Computed values

Within hybrid DFT (HSE06), Tl2SrCaBr6 [R3] is found to have a calculated minimum direct band gap of 5.03 eV, a calculated E_g (with SOC) of 4.62 eV and a calculated direct band gap with SOC of 4.69 eV.
Within hybrid DFT (HSE06), NaAcO2 [I41/amd] is found to have a calculated minimum direct band gap of 3.57 eV, a calculated E_g (with SOC) of 3.23 eV and a calculated direct band gap with SOC of 3.23 eV.
Within hybrid DFT (HSE06), Sr13Mn8O30 [P-1] is found to have a calculated minimum direct band gap of 1.51 eV.
Within DFT (r2SCAN), LiCeZrN3 [P21/m] is found to have a calculated minimum direct band gap of 1.31 eV.
Within r²SCAN+U, Ba3Fe2RhO9 [P-3m1] is found to have a calculated minimum direct band gap of 0.50 eV.
Within hybrid DFT (HSE06), Na2UPu2Se6 [C2/m] is found to have a calculated minimum direct band gap of 1.86 eV.
MoTeO6 [R-3] was studied in hybrid DFT (HSE06), where its calculated minimum direct band gap equals 3.38 eV, its calculated E_g (with SOC) equals 2.87 eV and its calculated direct band gap with SOC equals 3.38 eV.
Cs2PrSmS4 [P2/m] was studied in hybrid DFT (HSE06) (remark: 4f levels left out), where its calculated minimum direct band gap equals 2.99 eV.
Li6CoBr6Cl2 [R-3m] was studied in hybrid DFT (HSE06), where its calculated minimum direct band gap equals 3.77 eV.
Within r²SCAN+U, Li2Co3O6 [Cc] is found to have a calculated minimum direct band gap of 1.58 eV.
Within r²SCAN+U, Sc2NpO6 [P42/mnm] is found to have a calculated minimum direct band gap of 2.67 eV and a calculated E_g (with SOC) of 2.41 eV.
Within hybrid DFT (HSE06), AcAlWO6 [P-31c] is found to have a calculated minimum direct band gap of 4.49 eV, a calculated E_g (with SOC) of 4.36 eV and a calculated direct band gap with SOC of 4.36 eV.